First-principles data

* clean c-TaN(100), distorted, reaction MoCl5 → MoCl4* + Cl* at a full inhibitor layer of butylphosphonic acid (bound by BuPO3H2 → PC4H10O3* + ½ H2; 5.2 per nm²), less one molecule per cell,, 1.54 nm² of surface per supercell: rev-vdW-DF2//r2SCAN+rVV10 (remark: not checked against measurements; its electronic state is in doubt; the ideal slab's distortion is peculiar to this cell; the reference layer relaxed to a lower form) reaction energy (from the separated reactants to the adsorbed products) -1.79 eV
* clean Ru(0001), reaction C8H17S* + H2 → OctSH + H* at a full inhibitor layer of 1-octanethiol (bound by OctSH → C8H17S* + ½ H2; 5.7 per nm²), 1.57 nm² of surface per supercell: rev-vdW-DF2//r2SCAN+rVV10 (remark: r2SCAN+rVV10 missed its lab check on layers' densities and losses) reaction energy (from the separated reactants to the adsorbed products) 0.64 eV, reaction energy (from the separated reactants to the separated products) 2.68 eV, desorption energy of the gaseous product 2.04 eV
* amorphous HfO2 surface with an OH density of 6.7 nm⁻², reaction Hf(NMe2)4 → HfC8H24N4(H)* (in which the surface's O-H bond parts, with what it took from the surface in brackets; Hf(NMe2)4 = tetrakis(dimethylamido)hafnium) at a full inhibitor layer of phenylphosphonic acid (bound by PhPO3H2 + OH* → PC6H5O3* + H* + H2O; 3.3 per nm²), less one molecule per cell,, 1.19 nm² of surface per supercell: optB88-vdW//r2SCAN+rVV10 (remark: not checked against measurements; one patch of a glass that a learned potential made) reaction energy (from the separated reactants to the adsorbed products) -1.46 eV
* clean TiN (100) facet, reaction [C7H8N]* + Ru(EtCp)2 → EtCp* + [C7H8N]Ru(EtCp) (Ru(EtCp)2 = bis(ethylcyclopentadienyl)ruthenium) at a full inhibitor layer of p-toluidine (bound by toluidine → C7H8N* + ½ H2; 5.6 per nm²), less one molecule per cell,, 1.78 nm² surface unit cell, gas-phase pressure of 10 Pa: transition-state theory on rev-vdW-DF2//r2SCAN+rVV10 (remark: not checked against measurements; a surface atom is drawn up, over an unknown barrier; an inhibitor lifts off the surface, over an unknown barrier; from a constrained structure, not a true saddle; its electronic state is in doubt; with estimated vibrations) log10 of the rate constant of the reaction from the adsorbed state in s⁻¹ (250 °C) -54.9
* methylated a-SiO2 slab modeling SiOCH, bearing 2.8 Si-CH3 groups and 1.4 OH groups per nm², reaction AlH3(NMe3) → AlH3* + NMe3 (AlH3(NMe3) = trihydrido(trimethylamine)aluminium) at a full inhibitor layer of (dimethylamino)trimethylsilane (bound by SiMe3(NMe2) + H* → SiC3H9* + C2H7N; 0.7 per nm²), 1.45 nm² surface unit cell, gas-phase pressure of 10 Pa: transition-state theory on rev-vdW-DF2//r2SCAN+rVV10 (remark: not checked against measurements; no saddle was found; one patch of a glass that a learned potential made; the products lie above the transition state; the slab may have a lower form; with estimated vibrations) log10 of the reaction probability per collision (250 °C) -7.5
* amorphous MoO3 with 4.1 OH per nm² (a model of molybdenum's native oxide), reaction O-H* + Hf(NMe2)4 → O-Hf(NMe2)3* + HNMe2 (Hf(NMe2)4 = tetrakis(dimethylamido)hafnium) at a full inhibitor layer of bis(dimethylamino)dimethylsilane (bound by SiMe2(NMe2)2 + H* → SiC4H12N* + C2H7N; 2.0 per nm²), less one molecule per cell,, 1.46 nm² cell, gas at 10 Pa: transition-state theory on optB88-vdW//r2SCAN+rVV10 (remark: not checked against measurements; its electronic state is in doubt; one patch of a glass that a learned potential made; with estimated vibrations) Arrhenius activation energy of desorption of the gaseous product (250 °C) 1.00 eV, log10 of the rate constant of desorption of the gaseous product in s⁻¹ (250 °C) 9.2
* amorphous Si3N4 film surface with NH2 and NH site densities of 4.3 and 4.3 nm⁻², respectively, reaction N-H* + Ru(tmm)(CO)3 → N-Ru(CO)3(tmm·H)* (Ru(tmm)(CO)3 = tricarbonyl(trimethylenemethane)ruthenium) at a full inhibitor layer of phenol (bound by phenol → C6H5O* + H*; 1.7 per nm²), less one molecule per cell,, 1.16 nm² of surface per supercell: ωB97M-V//r2SCAN+rVV10 (remark: not checked against measurements; its edge-sharing tetrahedra may be unusually reactive; one patch of a glass that a learned potential made; the slab has a lower form) reaction energy (from the separated reactants to the adsorbed products) -0.48 eV
* wurtzite-type CoO(0001) surface with a bridging OH coverage of 5.7 nm⁻² (model of the native oxide of Co), tricarbonyl(trimethylenemethane)ruthenium adsorbed on a full inhibitor layer of aniline (bound by aniline + OH* → C6H6N* + H2O; 3.6 per nm²), 1.40 nm² surface unit cell, gas-phase pressure of 10 Pa: transition-state theory on rev-vdW-DF2//r2SCAN+rVV10 (remark: not checked against measurements; this method nearly closes the oxide's gap; with estimated vibrations) log10 of the equilibrium fractional coverage by the intact molecule, ignoring reactions (250 °C) -9.1
* bare W(110), full inhibitor layer of butanethiol (bound by BuSH → C4H9S* + ½ H2), 1.48 nm² cell, 6.1 molecules per nm²: r2SCAN+rVV10 work function 2.52 eV
* clean Mo(110), MoO2Cl2 adsorbed on a full inhibitor layer of butanethiol (bound by BuSH → C4H9S* + ½ H2; 5.9 per nm²), less one molecule per cell,, 1.54 nm² of surface per supercell: optB88-vdW//r2SCAN+rVV10 (remark: not checked against measurements; it binds more strongly between the inhibitors; the adsorbed precursor is ionized, so this holds only at about one per cell) molecular adsorption energy (negative if bound) -0.92 eV
* amorphous WO3 with 4.1 OH/nm² (model of the native oxide on W), reaction O-H* + Mo(PhEt)2 → O-Mo(PhEt)(PhEt·H)* (Mo(PhEt)2 = bis(ethylbenzene)molybdenum), 1.46 nm² of surface per supercell: optB88-vdW//r2SCAN+rVV10 (remark: not checked against measurements; one patch of a glass that a learned potential made; the path runs on past a lower product) reaction energy (from the separated reactants to the adsorbed products) -1.44 eV
* clean Cu(111), H2 adsorbed on a full inhibitor layer of butanoic acid (bound by nPrCOOH → C4H7O2* + ½ H2; 6.1 per nm²), 1.48 nm² surface unit cell, gas-phase pressure of 10 Pa: transition-state theory on optB88-vdW//r2SCAN+rVV10 (remark: r2SCAN+rVV10 missed its lab check on layers' densities and losses) log10 of the equilibrium fractional coverage by the intact molecule, ignoring reactions (250 °C) -11.0
* clean Pt(111), reaction Ru(EtCp)(NC4H4) → Ru(NC4H4)* + EtCp* (Ru(EtCp)(NC4H4) = (ethylcyclopentadienyl)(pyrrolyl)ruthenium), 1.07 nm² of surface per supercell: r2SCAN+rVV10 (remark: not checked against measurements; its electronic state is in doubt) reaction energy (from the separated reactants to the adsorbed products) -2.86 eV
* bare WC(0001) with an outermost W layer, Mo(CO)6 adsorbed, 0.88 nm² of surface per supercell: rev-vdW-DF2//r2SCAN+rVV10 (remark: not checked against measurements) molecular adsorption energy (negative if bound) -4.65 eV
* amorphous Al2O3 slab terminated by 7.2 F per nm², tetrakis(tert-butoxo)hafnium adsorbed, 2.22 nm² of surface per supercell: r2SCAN+rVV10 (remark: includes a rearrangement of the surface; one patch of a glass that a learned potential made; the slab has a lower form) shortest distance from the molecule's O to the surface's Al 1.77 Å, shortest distance from the molecule's Hf to the surface's F 2.18 Å, elongation of the molecule's most stretched Hf-O bond on adsorption 14 %, net Bader charge of the adsorbed molecule 0.03 e
* Cu2O(100) with 5.6 bridging OH per nm² (a model of copper's native oxide), carrying the product of Ru(chd)(CO)3 → Ru(chd)(CO)2* + CO, H2 adsorbed, 1.43 nm² of surface per supercell: HSE06-D3(BJ)//r2SCAN+rVV10 (remark: not checked against measurements) molecular adsorption energy (negative if bound) -0.12 eV